Simulation summary

MACE-MPA-0 (machine-learned potential) run on Ba2 O6 Sr1 U1 (space group R-3, No. 148), point defect Sr(Ba)[0], relative to the pure elements, supercell of 30 atoms finished: defect formation energy = 0.04 eV
DFT (r2SCAN) run on C2 Ga2 Mo3 V1 (space group P3m1, No. 156), point defect v(C)[0] (next to 6 Mo), relative to the pure elements, supercell of 32 atoms finished: defect formation energy = -0.04 eV
PET-OMat-S+D3(BJ) (machine-learned potential) run on P2 S7 (space group P-1, No. 2), point defect V(S)[0] (site 1 of 7), phosphorus-rich, 36 atoms/cell finished: defect formation energy = 1.31 eV
DFT (LDA) run on O1 Pb3 Zr5 (space group P6_3/mcm, No. 193), point defect V(Pb)[0], relative to the pure elements, supercell of 36 atoms (remark: doubtful: it includes the strain energy of another functional's geometry) finished: defect formation energy = 3.10 eV
r2SCAN+SOC run on Au1 Mo1 Ti2 (space group Fm-3m, No. 225), point defect Au(Ti)[0], relative to the pure elements, supercell of 32 atoms (remark: doubtful: it includes the strain energy of another functional's geometry) finished: defect formation energy = 1.09 eV
TM run on Bi3 Ga3 Zr10 (space group P-62m, No. 189), point defect Bi(Zr)[0] (next to 3 Bi, 2 Ga and 10 Zr), relative to the pure elements, supercell of 32 atoms (remark: doubtful: it includes the strain energy of another functional's geometry) finished: defect formation energy = 1.83 eV
DFT (r2SCAN) run on Nb3 Te5 (space group P1, No. 1), point defect V(Nb)[0] (site 2 of 6), tellurium-rich, 32 atoms/cell finished: defect formation energy = -1.69 eV
DFT (PBEsol) run on Al2 Ga3 In2 Sb7 (space group Imm2, No. 44), point defect In(Al)[0] (site 2 of 2), relative to the pure elements, supercell of 28 atoms finished: defect formation energy = 0.12 eV
DFT (PBEsol) run on As2 Ba1 Cr1 Ni1 (space group I-4m2, No. 119), point defect V(Cr)[0], relative to the pure elements, supercell of 25 atoms finished: defect formation energy = 0.33 eV
SevenNet-0 (machine-learned potential) run on Ba3 O9 Ti2 Zr1 (space group Amm2, No. 38), point defect V(Ba)[0] (site 2 of 2), relative to the pure elements, supercell of 30 atoms finished: defect formation energy = 8.52 eV
DFT (PBEsol) run on CaFe2Ni3 (space group P6/mmm), neutral Fe vacancy, 36-atom cell, from the pure elements finished: defect formation energy = 0.90 eV
hybrid DFT (HSE06) run on La3 Sn2 Zn2 (space group Immm, No. 71), point defect O(i)[0], relative to the pure elements, supercell of 35 atoms (remark: doubtful: it includes the strain energy of another functional's geometry) finished: defect formation energy = -4.59 eV
DFT (r2SCAN) run on FeCoNiB3 (space group Cm), neutral Ni vacancy (site 2 of 2), 36-atom cell, from the pure elements finished: defect formation energy = 1.76 eV
DFT (r2SCAN) run on Ag5 Cu1 Sc6 (space group Immm, No. 71), point defect V(Sc)[0] (next to 7 Ag, 1 Cu and 6 Sc), relative to the pure elements, supercell of 24 atoms finished: defect formation energy = 1.77 eV
PET-OMAD-S (machine-learned potential) run on Ca2 Pt3 Rh1 Sn4 (space group P-4m2, No. 115), point defect Pt(Sn)[0] (site 2 of 3), relative to the pure elements, supercell of 30 atoms finished: defect formation energy = 0.72 eV
vdW-DF-C09 run on Sr4Bi2O (space group P21/m), neutral Bi interstitial, 28-atom cell, from the pure elements (remark: doubtful: it includes the strain energy of another functional's geometry) finished: defect formation energy = 0.47 eV
rVV10 run on Pt1 S4 V1 (space group C2/m, No. 12), point defect S(Pt)[0], relative to the pure elements, supercell of 36 atoms finished: defect formation energy = 1.78 eV
SevenNet-l3i5 (machine-learned potential) run on Pt14 Ta1 V1 (space group P4/mmm, No. 123), point defect v(Pt)[0] (site 1 of 5), relative to the pure elements, supercell of 32 atoms finished: defect formation energy = 0.45 eV
PET-MAD-S 1.6 (machine-learned potential) run on Ir1 La1 Sr1 (space group P3m1, No. 156), point defect V(Ir)[0], relative to the pure elements, supercell of 27 atoms finished: defect formation energy = 0.72 eV
rev-vdW-DF2 run on Ge2 Ru3 Sc3 Si1 (space group P-62m, No. 189), point defect Si(Ru)[0], relative to the pure elements, supercell of 27 atoms (remark: doubtful: it includes the strain energy of another functional's geometry) finished: defect formation energy = 1.77 eV
BEEF-vdW run on Co4 Mo1 Ti5 (space group P4/mmm, No. 123), point defect V(Ti)[0] (site 1 of 3), relative to the pure elements, supercell of 40 atoms finished: defect formation energy = 2.30 eV
DFT (PBEsol) run on Ag1 Al2 Ni1 (space group P4/mmm, No. 123), point defect Ni(Al)[0], relative to the pure elements, supercell of 32 atoms finished: defect formation energy = 0.31 eV
DFT (PBEsol) run on La1 Ni4 Zn2 (space group I4/mmm, No. 139), point defect Ni(Zn)[0], relative to the pure elements, supercell of 28 atoms finished: defect formation energy = 0.38 eV
DFT (PBEsol) run on As1 In3 Sb2 (space group P1, No. 1), point defect V(As)[0], relative to the pure elements, supercell of 36 atoms (remark: doubtful: a label or description may not fit the structure that was computed) finished: defect formation energy = 0.40 eV